{"formula": "η-carbide-type Ni2OTi4", "xc": "r2SCAN", "Ti 3d contribution to N(EF) in states per eV per Ti atom": 0.80, "Ni 3d contribution to N(EF) in states per eV per Ni atom": 0.49, "O 2p contribution to N(EF) in states per eV per O atom": 0.037}
{"formula": "Cl3I3SeTl8", "sg": "R-3m, #166", "xc": "r2SCAN+rVV10", "Se-site Vzz [×10²¹ V/m²]": -1.82, "EFG asymmetry parameter η at the Se site": 0.00, "I-site Vzz [×10²¹ V/m²]": 9.22, "EFG asymmetry parameter η at the I site": 0.16, "I quadrupolar coupling constant CQ (absolute value) [MHz]": 153, "highest I NQR frequency [MHz]": 45.7}